DFT results

[r2SCAN] Mg5Pd2 [P63/mmc], (11-20) surface: work function φ = 3.76 eV
[r2SCAN] Tb2CTe [R-3m, #166], (10-14) slab: work function φ = 3.66 eV
[r2SCAN] A15 Nb3Bi, (100) slab: work function φ = 3.76 eV
[r2SCAN] KMnTe2 [I-4m2], (110) surface: work function φ = 4.51 eV